{"compound": "(110) generalized stacking fault at u = 0.5b (b = 1/2[1-11]) in a bcc Mo0.833Re0.167 random solid solution", "system": "before any segregation", "method": "RPBE on r²SCAN geometries", "remark": "not checked against measurements", "generalized stacking fault energy [mJ/m²]": 1192}